amorphous InGaZnO4 of low density (5.53 g/cm³), O atom (bonded to 2 In and 2 Ga; 3.76 Å from the defect) at an O vacancy (charge +2; the missing O was bonded to 2 In, 1 Ga and 1 Zn; nearest metals Zn at 2.2 Å, In at 2.5 Å, In at 2.6 Å, Ga at 3.0 Å and Ga at 3.3 Å)
functional: LAK on r2SCAN geometries
remark: such values missed their lab check; a learned potential made the glass; includes a lasting rearrangement of the glass
C_Q(¹⁷O): -2.42 MHz

AlMe2(OiPr) adsorbed on Si0.5Ge0.5(100)-(2×1), with one Cl on each dimer atom, coverage 0.82 per nm², reacted: split into AlC4H10OCl (with Cl from the surface, unbound) and CH3 (on Ge), 1 Al-C bond opened
functional: RPBE-D3//r2SCAN+rVV10
remark: not checked against measurements; one random arrangement of the alloy; counts from the monomer, though the vapour can be largely dimers; other products may be lower
energy change on reactive adsorption of the gas-phase molecule (negative if exothermic): -1.41 eV

W (110), bare, reaction [C8H17O3P]H* + HfCp(NMe2)3 → [C8H17O3P]Hf(C5H5)(NMe2)2* + HNMe2 (HfCp(NMe2)3 = (cyclopentadienyl)tris(dimethylamido)hafnium) at a full inhibitor layer of octylphosphonic acid (bound by OctPO3H2 → PC8H18O3* + ½ H2; 5.4 per nm²), less one molecule per cell,, 1.48 nm² cell
functional: rev-vdW-DF2//r2SCAN+rVV10
remark: not checked against measurements; from a constrained structure, not a true saddle; the reference layer relaxed to a lower form
ETS − E(separated reactants): 7.25 eV
reaction barrier from the adsorbed state: 7.86 eV

P63mc 4H-SiC with 0.781% substitution of Si by Te (3.8×10²⁰ cm⁻³), periodic array of neutral dopants, site beside 4 C (hexagonal), at the undoped r2SCAN lattice, site symmetry 3m, no spin-orbit coupling
functional: r²SCAN
remark: not checked against measurements; another form is close in energy, and other methods may prefer it
EV(doped) − EV(undoped) with the host cores aligned: -0.015 eV
retained spectral weight at the valence band maximum (VBM): 99 %
Te-projected weight of the valence-band edge: 0.2 %
shift of the conduction band minimum on doping, referenced to the host atomic cores: -0.005 eV
conduction-band-edge spectral weight after doping: 90 %
Te-projected weight of the conduction-band edge: 1.8 %